First-principles data

amorphous HfO₂ with 6.7 OH per 100 Å² of surface, reaction [C6H5O3P]H* + Hf(NMe2)4 → [C6H5O3P]Hf(NMe2)3* + HNMe2 (Hf(NMe2)4 = tetrakis(dimethylamido)hafnium) at a full inhibitor layer of phenylphosphonic acid (bound by PhPO3H2 + OH* → PC6H5O3* + H* + H2O; 3.3 per nm²), slab cell with a surface area of 1.19 nm²; optB88-vdW//r2SCAN+rVV10 (remark: not checked against measurements; one patch of a glass that a learned potential made; the top may be a constrained point on the way into the layer); transition-state energy (relative to the separated reactants) -0.20 eV